HSE06-D3(BJ)//r2SCAN+rVV10 predicts that the etch step (*O)2Si(OH)2 + HF(g) → (*O)2SiF(OH) + H2O(g) (HF replacing OH) on amorphous SiO2 with a surface OH concentration of 4.1 × 10¹⁴ cm⁻² (at a site where one Si atom starts bonded to O at 1.60, O at 1.63, O at 1.64, O at 1.64 Å, 1.45 nm² cell) (remark: r2SCAN+rVV10 missed its lab check on barriers; one patch of a glass that a learned potential made; one site of one small amorphous model; the surface is metastable, as it has a lower form) has an activation energy from the adsorbed state of 0.93 eV, a transition-state energy vs. reactants at infinite separation of 0.37 eV and an Ea,rev (from the adsorbed products) of 0.62 eV. HSE06-D3(BJ)//r2SCAN+rVV10 gives the reaction GeCl2(g) + Cl* → GeCl3* (insertion in a surface bond) at a surface Si atom on Si(110):Cl (1.25 nm² cell) (remark: not checked against measurements; includes the strain of a crowded layer) an activation energy from the adsorbed state of 2.06 eV, a saddle-point energy relative to the separated reactants of 1.56 eV, a reverse barrier height Eb,rev of 1.35 eV and an overall barrier height, largest energy difference between any state and a later, higher one of 2.06 eV.